Computed values

zinc sulfide in No. 160
functional: BSE on r2SCAN
linear dichroism of the S K edge: 0.04 Mb
depth of the S K edge's first peak under the conduction band by the Bethe-Salpeter equation: -0.9 eV

PbCu2SiS4 in P3221
functional: BSE on r2SCAN
linear dichroism of the S K edge: 0.06 Mb
depth of the S K edge's first peak under the conduction band by the Bethe-Salpeter equation: -0.6 eV

BeZn$_{3}$S$_{4}$ in No. 160
functional: BSE on r2SCAN
linear dichroism of the S K edge: 0.09 Mb
depth of the S K edge's first peak under the conduction band by the Bethe-Salpeter equation: -0.6 eV

HfBa$_{2}$S$_{4}$ in No. 139
functional: BSE on r2SCAN
linear dichroism of the S K edge: 0.08 Mb
depth of the S K edge's first peak under the conduction band by the Bethe-Salpeter equation: -1.1 eV

KSmS2 in R-3m
functional: BSE on r2SCAN
linear dichroism of the S K edge: 0.06 Mb
depth of the S K edge's first peak under the conduction band by the Bethe-Salpeter equation: -2.5 eV

ErAgS2 in I41md
functional: BSE on r2SCAN
linear dichroism of the S K edge: 0.10 Mb
depth of the S K edge's first peak under the conduction band by the Bethe-Salpeter equation: -1.1 eV

Ga$_{4}$CdP$_{4}$S in No. 160
functional: BSE on r2SCAN
linear dichroism of the S K edge: 0.20 Mb
depth of the S K edge's first peak under the conduction band by the Bethe-Salpeter equation: -1.7 eV

NaCl-type calcium sulfide
functional: BSE on r2SCAN
linear dichroism of the S K edge: 0.00 Mb
depth of the S K edge's first peak under the conduction band by the Bethe-Salpeter equation: -3.0 eV